(11-20) AlZn surface [R-3m], 5.7 Å thick layer by WC → WF 4.1 eV